Formula  Space group  System  Theory  Remark  Result  experimental value
Ca2Pd4AgSb3  P-4m2  -  r²SCAN  -  near-Fermi-level density of states (DOS, window half-width ≈ 0.4 eV) 0.415 states/eV per atom  -
Mg2Sc3Pd4  P-3m1  -  r2SCAN+SOC  -  volume per atom 17.7 Å³/atom  -
Ca3Ir4Ge4  I-43m  neutral B interstitial, 33-atom cell  HSE  -  near-Fermi-level density of states (DOS, window half-width ≈ 0.4 eV) 0.268 states/eV per atom  -
wurtzite SiC  -  substitutional vanadium on the Si site, 1 out of 18  SCAN0  doubtful  theoretical largest spacing between adjacent energy levels near the Fermi level 1.889 eV  undoped SiC (2H, P63mc): band gap 3.33 eV (indirect)
FrAgF5  C2/m  neutral Cu interstitial, 28-atom cell  r²SCAN  -  near-Fermi-level density of states (DOS, window half-width ≈ 0.4 eV) 0.248 states/eV per atom  -
Y4SiSeS2  P2/m  neutral Se vacancy defect (v(Se)), 32-site supercell  rev-vdW-DF2  -  near-Fermi-level density of states (DOS, window half-width ≈ 0.4 eV) 0.350 states/eV per atom  -
SrCaIrPtSn4  Amm2  -  HISS+SOC  -  theoretical band-gap energy 0.00 eV  -
tavorite LiCoSO4F  -  substitutional Bi on the Co site (Bi(Co)) (site 1 of 2), 1 out of 4  AM05  doubtful: it includes the strain energy of another functional's geometry  substitution energy -0.18 eV  -